{"formula": "Ba₇SeS₅", "sg": "Cmcm", "xc": "r²SCAN+rVV10", "5p orbital population per Ba atom (occupied states)": 6.0, "DOS-weighted average of E − EF over occupied Ba 5p states [eV]": -14.55, "4p orbital population per Se atom (occupied states)": 5.4, "DOS-weighted average of E − EF over occupied Se 4p states [eV]": -3.82, "3p orbital population per S atom (occupied states)": 5.4, "DOS-weighted average of E − EF over occupied S 3p states [eV]": -3.78}